First-principles data

Crystal	Case	Method	Remark	Result
Ti(CH3)Cl3 + (CH3)2NNH2 → Ti(CH3N(CH3)NH)Cl3 + CH4 (protonolysis, gas phase)	-	transition-state theory with Eckart tunneling on r2SCAN-D4//ωB97X-D3(BJ)	the same calculation in ωB97M-V missed its lab check on rates	log10 of the rate constant in cm³ molecule⁻¹ s⁻¹ (100 °C, high-pressure limit) -19.2; log10 of the rate constant in cm³ molecule⁻¹ s⁻¹ (200 °C, high-pressure limit) -18.6; log10 of the rate constant in cm³ molecule⁻¹ s⁻¹ (300 °C, high-pressure limit) -18.1; log10 of the rate constant in cm³ molecule⁻¹ s⁻¹ (400 °C, high-pressure limit) -17.8
gas-phase abstraction Cu(Me-amd) + CH3 → Cu(CH3NC(CH3)NCH2) + CH4	Me-amd: N,N'-dimethylacetamidinate	transition-state theory with Eckart tunneling on PBE0-D3(BJ)//ωB97X-D3(BJ)	not checked against measurements; overstated, as the saddle lies below the reactants	log10 of the rate constant in cm³ molecule⁻¹ s⁻¹ (100 °C, high-pressure limit) -9.2; log10 of the rate constant in cm³ molecule⁻¹ s⁻¹ (200 °C, high-pressure limit) -9.3; log10 of the rate constant in cm³ molecule⁻¹ s⁻¹ (300 °C, high-pressure limit) -9.7; log10 of the rate constant in cm³ molecule⁻¹ s⁻¹ (400 °C, high-pressure limit) -10.2
protonolysis reaction SiHCl2OCH3(g) + CH3OH(g) → SiHCl(OCH3)2(g) + HCl(g)	-	transition-state theory with Eckart tunneling on PBE0-D3(BJ)//ωB97X-D3(BJ)	the same calculation in ωB97M-V missed its lab check on rates; part of the path wasn't followed, so the barrier may be higher	log10 of the rate constant in cm³ molecule⁻¹ s⁻¹ (100 °C, high-pressure limit) -21.6; log10 of the rate constant in cm³ molecule⁻¹ s⁻¹ (200 °C, high-pressure limit) -20.1; log10 of the rate constant in cm³ molecule⁻¹ s⁻¹ (300 °C, high-pressure limit) -19.2; log10 of the rate constant in cm³ molecule⁻¹ s⁻¹ (400 °C, high-pressure limit) -18.5
protonolysis reaction Ni(CH2CHCH2)2(g) + PH3(g) → Ni(CH2CHCH2)(PH2)(g) + CH3CHCH2(g)	-	transition-state theory with Eckart tunneling on PBE0-D3(BJ)//ωB97X-D3(BJ)	the same calculation in ωB97M-V missed its lab check on rates	log10 of the rate constant in cm³ molecule⁻¹ s⁻¹ (100 °C, high-pressure limit) -24.5; log10 of the rate constant in cm³ molecule⁻¹ s⁻¹ (200 °C, high-pressure limit) -22.1; log10 of the rate constant in cm³ molecule⁻¹ s⁻¹ (300 °C, high-pressure limit) -20.5; log10 of the rate constant in cm³ molecule⁻¹ s⁻¹ (400 °C, high-pressure limit) -19.4
formation of Re(N(CH3)2)Cl4 and SiH3Cl from ReCl5 and SiH3N(CH3)2 by gas-phase ligand exchange	-	transition-state theory with Eckart tunneling on r2SCAN-D4//ωB97X-D3(BJ)	not checked against measurements; overstated, as the saddle lies below the reactants; strong spin-orbit coupling is left out	log10 of the rate constant in cm³ molecule⁻¹ s⁻¹ (100 °C, high-pressure limit) -15.8; log10 of the rate constant in cm³ molecule⁻¹ s⁻¹ (200 °C, high-pressure limit) -15.9; log10 of the rate constant in cm³ molecule⁻¹ s⁻¹ (300 °C, high-pressure limit) -15.9; log10 of the rate constant in cm³ molecule⁻¹ s⁻¹ (400 °C, high-pressure limit) -15.9
protonolysis reaction W(NH2)2Br3(g) + NH3(g) → W(NH2)3Br2(g) + HBr(g)	-	transition-state theory with Eckart tunneling on PBE0-D3(BJ)//ωB97X-D3(BJ)	the same calculation in ωB97M-V missed its lab check on rates; strong spin-orbit coupling is left out	log10 of the rate constant in cm³ molecule⁻¹ s⁻¹ (100 °C, high-pressure limit) -14.4; log10 of the rate constant in cm³ molecule⁻¹ s⁻¹ (200 °C, high-pressure limit) -13.8; log10 of the rate constant in cm³ molecule⁻¹ s⁻¹ (300 °C, high-pressure limit) -13.7; log10 of the rate constant in cm³ molecule⁻¹ s⁻¹ (400 °C, high-pressure limit) -13.6
protonolysis reaction SiH2I2(g) + H2O2(g) → SiH2IOOH(g) + HI(g)	-	transition-state theory with Eckart tunneling on PBE0-D3(BJ)//ωB97X-D3(BJ)	the same calculation in ωB97M-V missed its lab check on rates; part of the path wasn't followed, so the barrier may be higher	log10 of the rate constant in cm³ molecule⁻¹ s⁻¹ (100 °C, high-pressure limit) -21.5; log10 of the rate constant in cm³ molecule⁻¹ s⁻¹ (200 °C, high-pressure limit) -19.9; log10 of the rate constant in cm³ molecule⁻¹ s⁻¹ (300 °C, high-pressure limit) -18.9; log10 of the rate constant in cm³ molecule⁻¹ s⁻¹ (400 °C, high-pressure limit) -18.1
the gas-phase oxidative addition Rh(CH2CHCH2)(CO)2 + HBr → RhH(CH2CHCH2)Br(CO)2	-	transition-state theory with Eckart tunneling on ωB97M-V//ωB97X-D3(BJ)	this method missed its lab check on rates; may be far slower at low pressure	log10 of the rate constant in cm³ molecule⁻¹ s⁻¹ (100 °C, high-pressure limit) -20.1; log10 of the rate constant in cm³ molecule⁻¹ s⁻¹ (200 °C, high-pressure limit) -18.7; log10 of the rate constant in cm³ molecule⁻¹ s⁻¹ (300 °C, high-pressure limit) -17.7; log10 of the rate constant in cm³ molecule⁻¹ s⁻¹ (400 °C, high-pressure limit) -17.1
oxidative addition reaction Rh(acac)(g) + HF(g) → RhH(acac)F(g)	acac: acetylacetonate	transition-state theory with Eckart tunneling on CCSD(T)//ωB97X-D3(BJ)	the same calculation in ωB97M-V missed its lab check on rates; a ground state's spin is unsure; needs a change of spin, so may be far slower; another path, which needs no crossing of spins, may set the rate; may be far slower at low pressure; its basis overbinds saddles with such heavy atoms, so the barrier is probably too low	log10 of the rate constant in cm³ molecule⁻¹ s⁻¹ (100 °C, singlet path, high-pressure limit) -11.5; log10 of the rate constant in cm³ molecule⁻¹ s⁻¹ (200 °C, singlet path, high-pressure limit) -11.9; log10 of the rate constant in cm³ molecule⁻¹ s⁻¹ (300 °C, singlet path, high-pressure limit) -12.2; log10 of the rate constant in cm³ molecule⁻¹ s⁻¹ (400 °C, singlet path, high-pressure limit) -12.3
the gas-phase protolysis SiI3CH3 + HI → SiI4 + CH4	-	transition-state theory with Eckart tunneling on PBE0-D3(BJ)//ωB97X-D3(BJ)	the same calculation in ωB97M-V missed its lab check on rates	log10 of the rate constant in cm³ molecule⁻¹ s⁻¹ (100 °C, high-pressure limit) -41.3; log10 of the rate constant in cm³ molecule⁻¹ s⁻¹ (200 °C, high-pressure limit) -35.5; log10 of the rate constant in cm³ molecule⁻¹ s⁻¹ (300 °C, high-pressure limit) -31.7; log10 of the rate constant in cm³ molecule⁻¹ s⁻¹ (400 °C, high-pressure limit) -29.0
silyl-transfer reaction ScCl3 + Si2Cl6 → Sc(SiCl3)Cl2 + SiCl4 in the gas phase	-	transition-state theory with Eckart tunneling on ωB97M-V//ωB97X-D3(BJ)	not checked against measurements	log10 of the rate constant in cm³ molecule⁻¹ s⁻¹ (100 °C, high-pressure limit) -25.4; log10 of the rate constant in cm³ molecule⁻¹ s⁻¹ (200 °C, high-pressure limit) -23.3; log10 of the rate constant in cm³ molecule⁻¹ s⁻¹ (300 °C, high-pressure limit) -21.9; log10 of the rate constant in cm³ molecule⁻¹ s⁻¹ (400 °C, high-pressure limit) -20.9
gas-phase abstraction Co(EtCp)2 + CH3 → Co(cyclo[C(CH2CH2)CHCHCHCH])(EtCp) + CH4	-	transition-state theory with Eckart tunneling on ωB97M-V//ωB97X-D3(BJ)	not checked against measurements	log10 of the rate constant in cm³ molecule⁻¹ s⁻¹ (100 °C, high-pressure limit) -19.8; log10 of the rate constant in cm³ molecule⁻¹ s⁻¹ (200 °C, high-pressure limit) -18.6; log10 of the rate constant in cm³ molecule⁻¹ s⁻¹ (300 °C, high-pressure limit) -17.7; log10 of the rate constant in cm³ molecule⁻¹ s⁻¹ (400 °C, high-pressure limit) -17.1
gas-phase Si2H6 activation by Cu(acac) leading to the oxidative addition product Cu(SiH3)2(acac)	acac: acetylacetonate	transition-state theory with Eckart tunneling on PBE0-D3(BJ)//ωB97X-D3(BJ)	the same calculation in ωB97M-V missed its lab check on rates; in ωB97M-V at 300 °C it's limited by collisions, so only an upper bound; overstated, as the saddle lies below the reactants; may be far slower at low pressure	log10 of the rate constant in cm³ molecule⁻¹ s⁻¹ (100 °C, high-pressure limit) -9.5; log10 of the rate constant in cm³ molecule⁻¹ s⁻¹ (200 °C, high-pressure limit) -9.4; log10 of the rate constant in cm³ molecule⁻¹ s⁻¹ (300 °C, high-pressure limit) -9.4; log10 of the rate constant in cm³ molecule⁻¹ s⁻¹ (400 °C, high-pressure limit) -9.4
protonolysis reaction Sn(NH2)Cl3(g) + NH3(g) → Sn(NH2)2Cl2(g) + HCl(g)	-	transition-state theory with Eckart tunneling on PBE0-D3(BJ)//ωB97X-D3(BJ)	the same calculation in ωB97M-V missed its lab check on rates	log10 of the rate constant in cm³ molecule⁻¹ s⁻¹ (100 °C, high-pressure limit) -19.5; log10 of the rate constant in cm³ molecule⁻¹ s⁻¹ (200 °C, high-pressure limit) -18.0; log10 of the rate constant in cm³ molecule⁻¹ s⁻¹ (300 °C, high-pressure limit) -17.1; log10 of the rate constant in cm³ molecule⁻¹ s⁻¹ (400 °C, high-pressure limit) -16.6
protonolysis reaction SiH2I2(g) + CH3CH2OH(g) → SiHI2OCH2CH3(g) + H2(g)	-	transition-state theory with Eckart tunneling on PW6B95-D3(BJ)//ωB97X-D3(BJ)	the same calculation in ωB97M-V missed its lab check on rates	log10 of the rate constant in cm³ molecule⁻¹ s⁻¹ (100 °C, high-pressure limit) -29.6; log10 of the rate constant in cm³ molecule⁻¹ s⁻¹ (200 °C, high-pressure limit) -26.7; log10 of the rate constant in cm³ molecule⁻¹ s⁻¹ (300 °C, high-pressure limit) -24.7; log10 of the rate constant in cm³ molecule⁻¹ s⁻¹ (400 °C, high-pressure limit) -23.2
gas-phase abstraction Ti(N(CH3)2)2Cl2 + SiH3 → Ti(N(CH3)2)2Cl + SiH3Cl	-	transition-state theory with Eckart tunneling on r2SCAN-D4//ωB97X-D3(BJ)	not checked against measurements; overstated, as the saddle lies below the reactants	log10 of the rate constant in cm³ molecule⁻¹ s⁻¹ (100 °C, high-pressure limit) -16.1; log10 of the rate constant in cm³ molecule⁻¹ s⁻¹ (200 °C, high-pressure limit) -15.8; log10 of the rate constant in cm³ molecule⁻¹ s⁻¹ (300 °C, high-pressure limit) -15.5; log10 of the rate constant in cm³ molecule⁻¹ s⁻¹ (400 °C, high-pressure limit) -15.3
protonolysis reaction HfF4(g) + PH3(g) → Hf(PH2)F3(g) + HF(g)	-	transition-state theory with Eckart tunneling on CCSD(T)//ωB97X-D3(BJ)	the same calculation in ωB97M-V missed its lab check on rates; its basis overbinds saddles with such heavy atoms, so the barrier is probably too low	log10 of the rate constant in cm³ molecule⁻¹ s⁻¹ (100 °C, high-pressure limit) -33.2; log10 of the rate constant in cm³ molecule⁻¹ s⁻¹ (200 °C, high-pressure limit) -28.8; log10 of the rate constant in cm³ molecule⁻¹ s⁻¹ (300 °C, high-pressure limit) -26.0; log10 of the rate constant in cm³ molecule⁻¹ s⁻¹ (400 °C, high-pressure limit) -24.0
the gas-phase reaction Mo((CH3)3CN)2(N(CH3)2)2 + SiH3OH → Mo((CH3)3CNH)((CH3)3CN)(N(CH3)2)2(OSiH3)	second reactant: a molecular model of a lone silanol, in its smallest model; surface modeled: silica	transition-state theory with Eckart tunneling on ωB97M-V//ωB97X-D3(BJ)	not checked against measurements	log10 of the rate constant in cm³ molecule⁻¹ s⁻¹ (100 °C, high-pressure limit) -18.5; log10 of the rate constant in cm³ molecule⁻¹ s⁻¹ (200 °C, high-pressure limit) -18.0; log10 of the rate constant in cm³ molecule⁻¹ s⁻¹ (300 °C, high-pressure limit) -17.6; log10 of the rate constant in cm³ molecule⁻¹ s⁻¹ (400 °C, high-pressure limit) -17.3
the gas-phase abstraction Ru(cymene)(chd) + CH3 → Ru(cyclo[C(CH(CH3)2)CHCHC(CH2)CHCH])(chd) + CH4	chd: 1,3-cyclohexadiene, cymene: p-cymene	transition-state theory with Eckart tunneling on ωB97M-V//ωB97X-D3(BJ)	not checked against measurements	log10 of the rate constant in cm³ molecule⁻¹ s⁻¹ (100 °C, high-pressure limit) -19.2; log10 of the rate constant in cm³ molecule⁻¹ s⁻¹ (200 °C, high-pressure limit) -18.3; log10 of the rate constant in cm³ molecule⁻¹ s⁻¹ (300 °C, high-pressure limit) -17.5; log10 of the rate constant in cm³ molecule⁻¹ s⁻¹ (400 °C, high-pressure limit) -16.9
the gas-phase protolysis AlH(CH3)2 + H2O2 → AlH(CH3)(OOH) + CH4	-	transition-state theory with Eckart tunneling on CCSD(T)//ωB97X-D3(BJ)	the same calculation in ωB97M-V missed its lab check on rates; overstated, as the saddle lies below the reactants	log10 of the rate constant in cm³ molecule⁻¹ s⁻¹ (100 °C, high-pressure limit) -14.3; log10 of the rate constant in cm³ molecule⁻¹ s⁻¹ (200 °C, high-pressure limit) -14.2; log10 of the rate constant in cm³ molecule⁻¹ s⁻¹ (300 °C, high-pressure limit) -14.1; log10 of the rate constant in cm³ molecule⁻¹ s⁻¹ (400 °C, high-pressure limit) -14.1
oxidative addition [Rh(Me-amd)(CO)] + H2S → [RhH(Me-amd)(SH)(CO)] in the gas phase	Me-amd: N,N'-dimethylacetamidinate	transition-state theory with Eckart tunneling on r2SCAN-D4//ωB97X-D3(BJ)	the same calculation in ωB97M-V missed its lab check on rates; in ωB97M-V at 300 °C it's limited by collisions, so only an upper bound; overstated, as the saddle lies below the reactants; may be far slower at low pressure	log10 of the rate constant in cm³ molecule⁻¹ s⁻¹ (100 °C, high-pressure limit) -9.4; log10 of the rate constant in cm³ molecule⁻¹ s⁻¹ (200 °C, high-pressure limit) -9.3; log10 of the rate constant in cm³ molecule⁻¹ s⁻¹ (300 °C, high-pressure limit) -9.3; log10 of the rate constant in cm³ molecule⁻¹ s⁻¹ (400 °C, high-pressure limit) -9.3
gas-phase ligand exchange between In(CH3)3 and SiF4 to form In(CH3)2F and SiF3CH3	-	transition-state theory with Eckart tunneling on CCSD(T)//ωB97X-D3(BJ)	not checked against measurements; its basis overbinds saddles with such heavy atoms, so the barrier is probably too low	log10 of the rate constant in cm³ molecule⁻¹ s⁻¹ (100 °C, high-pressure limit) -24.6; log10 of the rate constant in cm³ molecule⁻¹ s⁻¹ (200 °C, high-pressure limit) -22.5; log10 of the rate constant in cm³ molecule⁻¹ s⁻¹ (300 °C, high-pressure limit) -21.1; log10 of the rate constant in cm³ molecule⁻¹ s⁻¹ (400 °C, high-pressure limit) -20.1
gas-phase ligand exchange between SiF3CH2CH3 and Zn(C2H5)2 to form SiF2(CH2CH3)2 and Zn(C2H5)F	-	transition-state theory with Eckart tunneling on PBE0-D3(BJ)//ωB97X-D3(BJ)	not checked against measurements	log10 of the rate constant in cm³ molecule⁻¹ s⁻¹ (100 °C, high-pressure limit) -30.6; log10 of the rate constant in cm³ molecule⁻¹ s⁻¹ (200 °C, high-pressure limit) -27.5; log10 of the rate constant in cm³ molecule⁻¹ s⁻¹ (300 °C, high-pressure limit) -25.5; log10 of the rate constant in cm³ molecule⁻¹ s⁻¹ (400 °C, high-pressure limit) -24.0
gas-phase ligand exchange between Mo(CH3)Cl4 and Al(CH3)3 to form Mo(CH3)2Cl3 and Al(CH3)2Cl	-	transition-state theory with Eckart tunneling on PBE0-D3(BJ)//ωB97X-D3(BJ)	not checked against measurements; in ωB97M-V at 300 °C it's limited by collisions, so only an upper bound; overstated, as the saddle lies below the reactants	log10 of the rate constant in cm³ molecule⁻¹ s⁻¹ (100 °C, high-pressure limit) -9.5; log10 of the rate constant in cm³ molecule⁻¹ s⁻¹ (200 °C, high-pressure limit) -9.5; log10 of the rate constant in cm³ molecule⁻¹ s⁻¹ (300 °C, high-pressure limit) -9.9; log10 of the rate constant in cm³ molecule⁻¹ s⁻¹ (400 °C, high-pressure limit) -10.6
gas-phase ligand exchange between SiH3N(CH3)2 and In(CH3)3 to give SiH2(CH3)(N(CH3)2) and InH(CH3)2	-	transition-state theory with Eckart tunneling on PW6B95-D3(BJ)//ωB97X-D3(BJ)	not checked against measurements	log10 of the rate constant in cm³ molecule⁻¹ s⁻¹ (100 °C, high-pressure limit) -28.0; log10 of the rate constant in cm³ molecule⁻¹ s⁻¹ (200 °C, high-pressure limit) -25.6; log10 of the rate constant in cm³ molecule⁻¹ s⁻¹ (300 °C, high-pressure limit) -23.9; log10 of the rate constant in cm³ molecule⁻¹ s⁻¹ (400 °C, high-pressure limit) -22.8
gas-phase ligand exchange between MoHCl4 and SiH4 to form MoH2Cl3 and SiH3Cl	-	transition-state theory with Eckart tunneling on ωB97M-V//ωB97X-D3(BJ) (ωB97X-V for some structures)	not checked against measurements	log10 of the rate constant in cm³ molecule⁻¹ s⁻¹ (100 °C, high-pressure limit) -19.9; log10 of the rate constant in cm³ molecule⁻¹ s⁻¹ (200 °C, high-pressure limit) -18.6; log10 of the rate constant in cm³ molecule⁻¹ s⁻¹ (300 °C, high-pressure limit) -17.7; log10 of the rate constant in cm³ molecule⁻¹ s⁻¹ (400 °C, high-pressure limit) -17.1
the gas-phase ligand exchange Cu(dmap)2 + SiH2I2 → Cu(dmap)I + SiH2IOCH(CH2N(CH3)2)(CH3)	dmap: 1-dimethylamino-2-propoxide	transition-state theory with Eckart tunneling on PW6B95-D3(BJ)//ωB97X-D3(BJ)	not checked against measurements; part of the path wasn't followed, so the barrier may be higher; overstated, as the saddle lies below the reactants	log10 of the rate constant in cm³ molecule⁻¹ s⁻¹ (100 °C, high-pressure limit) -9.7; log10 of the rate constant in cm³ molecule⁻¹ s⁻¹ (200 °C, high-pressure limit) -10.1; log10 of the rate constant in cm³ molecule⁻¹ s⁻¹ (300 °C, high-pressure limit) -11.1; log10 of the rate constant in cm³ molecule⁻¹ s⁻¹ (400 °C, high-pressure limit) -11.9
SiH(CH3)2(N(CH3)2) + AlH3 → SiH2(CH3)(N(CH3)2) + AlH2(CH3) (gas phase, ligand exchange)	-	transition-state theory with Eckart tunneling on CCSD(T)//ωB97X-D3(BJ)	not checked against measurements	log10 of the rate constant in cm³ molecule⁻¹ s⁻¹ (100 °C, high-pressure limit) -23.1; log10 of the rate constant in cm³ molecule⁻¹ s⁻¹ (200 °C, high-pressure limit) -21.3; log10 of the rate constant in cm³ molecule⁻¹ s⁻¹ (300 °C, high-pressure limit) -20.2; log10 of the rate constant in cm³ molecule⁻¹ s⁻¹ (400 °C, high-pressure limit) -19.3
gas-phase abstraction Ru(cymene)(tmm) + F → Ru(cyclo[C(CH(CH3)2)CHCHC(CH2)CHCH])(tmm) + HF	cymene: p-cymene, tmm: trimethylenemethane	transition-state theory with Eckart tunneling on PBE0-D3(BJ)//ωB97X-D3(BJ)	not checked against measurements; in ωB97M-V at 300 °C it's limited by collisions, so only an upper bound; overstated, as the saddle lies below the reactants	log10 of the rate constant in cm³ molecule⁻¹ s⁻¹ (100 °C, high-pressure limit) -9.3; log10 of the rate constant in cm³ molecule⁻¹ s⁻¹ (200 °C, high-pressure limit) -9.2; log10 of the rate constant in cm³ molecule⁻¹ s⁻¹ (300 °C, high-pressure limit) -9.2; log10 of the rate constant in cm³ molecule⁻¹ s⁻¹ (400 °C, high-pressure limit) -9.2
gas-phase ligand exchange Ir(acac)(cod) + AlI3 → Ir(cod)I + Al(acac)I2	acac: acetylacetonate, cod: 1,5-cyclooctadiene	transition-state theory with Eckart tunneling on r2SCAN-D4//ωB97X-D3(BJ)	not checked against measurements; overstated, as the saddle lies below the reactants; the pair may be trapped as a complex	log10 of the rate constant in cm³ molecule⁻¹ s⁻¹ (100 °C, high-pressure limit) -9.9; log10 of the rate constant in cm³ molecule⁻¹ s⁻¹ (200 °C, high-pressure limit) -10.8; log10 of the rate constant in cm³ molecule⁻¹ s⁻¹ (300 °C, high-pressure limit) -11.8; log10 of the rate constant in cm³ molecule⁻¹ s⁻¹ (400 °C, high-pressure limit) -12.6
gas-phase addition pathway from CrO2Cl2 + SiH2Cl2 to CrO(SiH2ClO)Cl3	-	transition-state theory with Eckart tunneling on PBE0-D3(BJ)//ωB97X-D3(BJ)	not checked against measurements; part of the path wasn't followed, so the barrier may be higher; may be far slower at low pressure	log10 of the rate constant in cm³ molecule⁻¹ s⁻¹ (100 °C, high-pressure limit) -30.6; log10 of the rate constant in cm³ molecule⁻¹ s⁻¹ (200 °C, high-pressure limit) -27.3; log10 of the rate constant in cm³ molecule⁻¹ s⁻¹ (300 °C, high-pressure limit) -25.1; log10 of the rate constant in cm³ molecule⁻¹ s⁻¹ (400 °C, high-pressure limit) -23.6
gas-phase ligand exchange between RuOF4 and SiH(CH3)3 to form RuH(O)F3 and SiF(CH3)3	-	transition-state theory with Eckart tunneling on ωB97M-V//ωB97X-D3(BJ)	not checked against measurements; a lower saddle may exist	log10 of the rate constant in cm³ molecule⁻¹ s⁻¹ (100 °C, high-pressure limit) -17.9; log10 of the rate constant in cm³ molecule⁻¹ s⁻¹ (200 °C, high-pressure limit) -17.2; log10 of the rate constant in cm³ molecule⁻¹ s⁻¹ (300 °C, high-pressure limit) -16.7; log10 of the rate constant in cm³ molecule⁻¹ s⁻¹ (400 °C, high-pressure limit) -16.4